Calculated properties

Compound & Symmetry & Case & Theory & Remark & Result \\
\hline
TaNbWRu & F-43m & (110) surface, 9.0 Å film & WC & - & work function Φ 4.33 eV \\
NaAlSi & P4/nmm & (100) surface, 12.3 Å film & WC & - & density of states N(E) averaged over approximately E$_{F}$ ± 0.2 eV 0.110 states/eV per atom \\
LaAgCuGe2 & I-4m2 & neutral La vacancy, 25-atom cell, from the pure elements & LDA & doubtful: it includes the strain energy of another functional's geometry & formation energy E$_{f}$ 4.74 eV \\
BaZnSn(11-20) slab & P6$_{3}$/mmc & slab thickness = 4.6 Å & MACE-MPA-0 (machine-learned potential) & - & E$_{surf}$ 0.60 J/m² \\